r²SCAN with HSE06 band edges gives the point defect Ag_i in hexagonal InN (Δμ_i = 0 for all elements, relative to the elemental phases) (remark: an unsure finite-size correction; a lower state may be missing; not checked against measurements) a defect formation energy at mid-gap of 2.73 eV and an energetically most favorable charge state, Fermi level halfway between VBM and CBM of 1 e.